At the HSE level, the (100) surface of Ta2CoSi2 in C2/m (8.4 Å film) shows a calculated E_g of 0.00 eV.

At the HSE06+D3 level, a sheet of Hf3Se4Te2 in C2/m (2 layers) shows a calculated E_g of 0.56 eV.

According to HSE, Y4CTe2 in C2/m has a calculated E_g of 0.00 eV.

According to HSE, a (110) thin film of YAuAgIn (about 10 Å thick, with Cd for the outermost Ag) has a calculated E_g of 0.00 eV.

According to HSE, Ti2Al3 in I4/mmm has a calculated E_g of 0.00 eV.

According to HSE, a (110)-oriented IrCoGa2 surface in P4/mmm (4.2 Å film) has a calculated E_g of 0.00 eV.

At the GGA-PBEsol level, a (11-20)-oriented MgVN2 surface in R-3m (4.3 Å film) shows a calculated E_g of 0.00 eV.

According to HSE, a (110)-oriented CoNiCu surface in P4mm (3.5 Å film) has a calculated E_g of 0.00 eV.

According to HSE, TiBiO4 in Cmcm has a calculated E_g of 0.00 eV.

According to r²SCAN+D3(BJ), InAl5Te3Se3 in Cm has a calculated E_g of 1.93 eV.

At the HSE level, a (100)-oriented LaZn4 surface in Cmcm (9.4 Å film) shows a calculated E_g of 0.00 eV.

At the LAK level, Sn2BO3Cl in P321 shows a calculated E_g of 3.23 eV.

According to PBEsol+DMFT, a (010) thin film of manganese tetraboride (about 11 Å thick, with Ga for the outermost B) has a calculated E_g of 0.00 eV.

At the HSE level, a (10-10)-oriented Y2Ni3Cu surface in P63/mmc (13.2 Å film) shows a calculated E_g of 0.00 eV.

According to r²SCAN, a (11-20)-oriented Hf2ZrTiN4 surface in P3m1 (4.6 Å film) has a calculated E_g of 0.00 eV.

According to r²SCAN, Ag4AlInGa2S8 in C2/m has a calculated E_g of 1.28 eV.

At the HSE level, a (100)-oriented ZrTaSi surface in P4/nmm (7.6 Å film) shows a calculated E_g of 0.00 eV.

At the HSE12 level, a (100) thin film of FeRh2Ge (about 8 Å thick (on the ordered crystal's own axes), with Ru for the outermost Fe) shows a calculated E_g of 0.00 eV.

At the GGA-PBEsol level, a (001)-oriented Ca2MgO3 surface in Immm (4.9 Å film) shows a calculated E_g of 1.54 eV.

At the GGA-PBEsol level, a (110)-oriented TaNb2Mn3 surface in P4/mmm (6.4 Å film) shows a calculated E_g of 0.00 eV.

According to DFT-LDA, a (100) film of BeZn2Te3 (about 8 Å thick ({110} on the underlying cubic axes)) has a calculated E_g of 1.92 eV.

According to HSE, a (11-20) thin film of PdAuCuSn2 (about 9 Å thick (on the ordered crystal's own axes)) has a calculated E_g of 0.00 eV.

At the HSE level, a (001)-oriented scheelite-type rubidium perrhenate surface (9.7 Å film) shows a calculated E_g of 6.01 eV.

According to TM, a (11-20)-oriented Ir7Rh2 surface in P-31m (9.4 Å film) has a calculated E_g of 0.00 eV.

According to HSE, BaAg2Zn2 in Fmmm has a calculated E_g of 0.00 eV.

At the r²SCAN level, RuRh2Ga3 in P-3m1 shows a calculated E_g of 0.00 eV.

At the HISS level, HfZr7C4N in R3m shows a calculated E_g of 0.00 eV.

At the GGA-PBEsol level, a (110)-oriented Ba2Cd surface in I4/mmm (11.9 Å film) shows a calculated E_g of 0.00 eV.

At the HSE03 level, Pd3AsSe in C2/m shows a calculated E_g of 0.00 eV.

According to WC, Pt8AgAu in P2/m has a calculated E_g of 0.00 eV.

At the HSEsol level, the (010) surface of Ga2Ti2O7 in P21/c (9.8 Å film) shows a calculated E_g of 4.33 eV.

At the r²SCAN+SOC level, a (110)-oriented Y3RhPd2InSn2 surface in Amm2 (7.1 Å film) shows a calculated E_g of 0.00 eV.